HSE06//r²SCAN+rVV10 run on initially clean rutile TiO2(110) with 2.6 adsorbed HBr molecules per nm², removal of one surface atom as H2O(g), 1.15 nm² cell (remark: not checked against measurements; an upper bound; sensitive to the slab's thickness) finished: E_removal (easiest site found, any ligands from the surface) = 1.93 eV
HSE06 + transition-state theory with a kT/h prefactor run on an O vacancy near the interface of amorphous HfO2 on amorphous InGa3Zn2O8, 6.3 Å into the amorphous InGa3Zn2O8 from interface 2, total charge +2, reaction: H in the O vacancy + H on a nearby anion → the vacancy + H2 (remark: one path at one site in one model; an end point may not be fully relaxed; may include a change elsewhere in the stack; not checked against measurements) finished: decadic logarithm of the forward rate constant in 1/s, corrected for zero-point energy, at 125 °C = -15.7, decadic logarithm of the forward rate constant in 1/s, corrected for zero-point energy, at 400 °C = -3.8, decadic logarithm of the ZPVE-corrected rate constant of the reverse reaction in s⁻¹ at 125 °C = 10.2, decadic logarithm of the ZPVE-corrected rate constant of the reverse reaction in s⁻¹ at 400 °C = 11.5
r²SCAN run on In2O3 with an amorphous structure, In atom (bonded to 5 O and 1 H; to 6 O without the defect; 2.14 Å from the defect) at an O vacancy holding one H (charge +1; as H on metal; the missing O was bonded to 3 In; nearest metals In at 1.9 Å, In at 2.3 Å, In at 2.4 Å, In at 3.4 Å and In at 4.0 Å) (remark: not checked against measurements; a learned potential made the glass; without the cell's charged background, about 0.2 eV higher per unit of positive charge; with the core hole its sign may differ) finished: ΔE_B(In 1s, initial state) with respect to the pristine-film In average = 0.45 eV, change in the atom's initial-state In 1s binding energy on introducing the defect = 0.43 eV
r²SCAN+rVV10 with HSE06 band edges run on 2H-molybdenum ditelluride, titanium replacing molybdenum (Ti_Mo), with the pure elements as reservoirs (remark: not checked against measurements) finished: formation energy for E_F in the middle of the band gap = -0.84 eV, favored charge state for the Fermi level at the gap center = -1 e
r²SCAN+rVV10 run on hydrogenated amorphous silicon carbide (SiC:H) with 42% H (modelled as Si40C44H60), reaction Si-H + NH3 → Si-NH2 + H2 of one molecule with one Si-H bond, at one 1.49 Å bond picked as typical, with the attacked Si bonded to 1 H, 2 C and 1 Si, and the leaving H to 1 Si, in the product (remark: the glass is a bond-switching model) finished: Bader charge on the attacked Si atom = 1.74 e, Bader charge q of the N from the incoming molecule = -1.58 e
rev-vdW-DF2 run on interstitial F at the coincidence interface of Si-terminated CoSi2(111) with two sheets of graphene, one solute atom per 1.10 nm², matched at 3:7 surface cells, rotated by 10.9°, graphene strained by 0.1% and 0.1% (remark: the same calculation in r2SCAN missed its lab check; an idealized interface, with no sites tried inside the graphene) finished: Rice-Wang embrittlement energy per solute atom, signed negative for embrittlers and positive for cohesion enhancers, solute ending up on the CoSi2 fracture surface = -0.60 eV
optB88-vdW//r²SCAN+rVV10 run on amorphous HfO2 with 6.7 OH per nm², reaction C6H11* + H2 → C6H12 + H* at a full inhibitor layer of 3-hexyne (bound by hexyne + H* → C6H11*; 2.5 per nm²), 1.19 nm² cell (remark: r2SCAN+rVV10 missed its lab check on layers' densities and losses; a higher saddle may lie on the way; one patch of a glass that a learned potential made) finished: activation barrier from the adsorbed state = 3.05 eV, ΔE_TS (vs. separated reactants) = 2.94 eV
B2GP-PLYP-D3(BJ)//ωB97X-D3(BJ) run on reaction CoCl3(g) → CoCl2(g) + Cl(g) (remark: not checked against measurements) finished: bond dissociation energy at 0 K = 1.65 eV
rev-vdW-DF2 run on untwisted double-layer WSe2 with staggered AbA BcB stacking order, under a vertical pressure of 4 GPa, sites lettered from the bottom, anions in capitals (remark: not checked against measurements; sensitive to the choice of valence shells) finished: vertical separation between the closest atomic planes of neighboring layers = 2.845 angstrom
ωB97M-V//r²SCAN+rVV10 run on H2O2 adsorbed on bare Si0.5Ge0.5(100), with buckled dimers (p(2×2)), coverage 0.82 per nm², intact (remark: the same calculation in r2SCAN+rVV10 missed its lab check; one random arrangement of the alloy; at best metastable, as a reacted form is lower in r2SCAN+rVV10) finished: adsorption energy, negative when adsorption is favourable = -0.98 eV
ωB97M-V//ωB97X-D3(BJ) run on gas-phase ion-pair formation e⁻ + In(allyl)Me → InMe⁺ + allyl⁻ + e⁻ (remark: not checked against measurements) finished: thermodynamic threshold (T = 0 K) = 7.44 eV
ωB97M-V//PBE0-D3(BJ) run on gas-phase reaction Zn(iBu)Cl → ZnHCl + Me2C=CH2 (remark: not checked against measurements) finished: reaction enthalpy at 298 K = 91.3 kJ mol⁻¹, reaction Gibbs free energy at 298 K and 1 bar = 46 kJ mol⁻¹, reaction Gibbs free energy at 500 K and 1 bar = 13 kJ mol⁻¹, reaction Gibbs free energy at 700 K and 1 bar = -20 kJ mol⁻¹
optB88-vdW//rev-vdW-DF2 run on reaction CoCp(CO)2* + H* → Co(CO)2* + CpH* on Si-terminated CoSi2(111) (remark: the same calculation in rev-vdW-DF2 missed its lab check; DFT didn't follow the whole path) finished: activation energy E_a (reference: reactants adsorbed separately) = 1.33 eV
RPBE run on in-plane diffusion of F in the Σ3 (112)/[1-10] symmetric tilt GB of BCC W (remark: the same calculation in r2SCAN missed its lab check) finished: E_m(F_i) along [1-10] = 0.95 eV, E_m(F_i) along [11-1] = 0.78 eV
scalar-relativistic r²SCAN run on pair of neutral Be and Pd atoms in vacuum, lowest electronic state found, head-on collision, by centre-of-mass energy (remark: not checked against measurements) finished: apsis of the collision at 1 eV = 1.394 angstrom, apsis of the collision at 3 eV = 1.320 angstrom, apsis of the collision at 10 eV = 1.171 angstrom, apsis of the collision at 30 eV = 0.987 angstrom, apsis of the collision at 100 eV = 0.762 angstrom, apsis of the collision at 300 eV = 0.549 angstrom
RPBE//rev-vdW-DF2 run on Ti(HN(CH3)2)(NH2)* → Ti(NH2)* + HN(CH3)2* on the N/Ti-terminated TiN(100) surface finished: forward barrier E_a,fwd, referenced to the adsorbed reactant = 1.01 eV
PBEsol run on anatase TiO2 with 1 Ti replaced by Zr in a supercell of 8 formula units, (101) film at -2% biaxial strain, space group Cm (remark: not checked against measurements) finished: lowest Γ-point optical phonon frequency (24-atom cell, no LO-TO splitting) = 56 1/cm, frequency of the highest zone-center optical mode (24 atoms per cell, no LO/TO splitting) = 844 1/cm
B2GP-PLYP-D3(BJ)//ωB97X-D3(BJ) run on the gas-phase ion-pair formation e⁻ + HfOBr2 → HfOBr⁺ + Br⁻ + e⁻ (remark: not checked against measurements) finished: thermodynamic threshold (T = 0 K) = 8.68 eV
r²SCAN+rVV10 run on hydroxylated m-ZrO2(-111) with 2.3 terminal OH, 2.3 bridging OH and 2.3 adsorbed H2O per nm², band of the free O-H stretch of hydrogen-bonded OH2 bonded to Zr (3 modes per cell), 1.3 nm² cell finished: mean length of the bonds involved in the stretch = 0.968 angstrom, axial component of the bond's Cartesian interatomic force constant = 46.8 eV/Å²
HSE06 run on complex of one oxygen vacancy and 2 fluorine atoms near the a-Al2O3/a-In3GaZn2O8 interface, 2.6 Å into the amorphous In3GaZn2O8 from interface 1 (remark: one site in one model; the defect moves or rebonds away from this site; a lower structure may be missing; not checked against measurements) finished: ΔE of the passivation reaction with F2 molecules as reference, E_F = midgap of a-In3GaZn2O8 (ΔE < 0 exothermic) = -5.48 eV, ΔE for passivation by 2 HF with H2 released, negative if exothermic, E_F at mid-gap of a-In3GaZn2O8 = 0.33 eV
r²SCAN+rVV10 run on Co(0001) with 7.1 Cl per nm² on its terrace, etch step *CoCl2 + *Cl → CoCl3(g) (the Co is an adatom, and takes Cl from the terrace), 0.84 nm² cell (remark: the open-shell product is less sure) finished: zero-point correction to the reaction energy to the separated products = -0.03 eV
rev-vdW-DF2 run on atomic hydrogen bound to Mo(110) in the presence of 2.3 preadsorbed Cp ligands per nm², 1.75 nm² cell (remark: this method missed its lab check on clean surfaces; the clean surface's cell may differ in width) finished: weakening of adsorption relative to the clean surface (positive if weaker) = 0.01 eV
ωB97X-D3(BJ) run on gaseous HfH4⁺, doublet, rearranged, cation of: hafnium tetrahydride finished: q_Hirshfeld(Hf) = 1.04 e, minimum Hirshfeld charge on a single H atom = -0.12 e, highest Hirshfeld charge on any H atom = 0.10 e, net Hirshfeld spin population at the Hf site = 0.94, lowest Hirshfeld spin population on a single H atom = 0.01, most positive spin population of an individual hydrogen atom from Hirshfeld analysis = 0.03
RPBE ΔSCF on r²SCAN+rVV10 geometries run on distorted cubic TaN(100) without adsorbates, O atom (bonded to H and C, and to Ta of the surface; donating an H bond to O) of intact adsorbed acetylacetone (enol), coverage 0.65 per nm² (remark: its lab check passed, but had no case like this; the thin slab distorts; the surface is metastable, as it has a lower form; the slab is probably too thin, so it may be 0.4 eV off; at best metastable, as a reacted form is lower) finished: O 1s BE (vs. E_F, one-point calibration to experiment) = 533.08 eV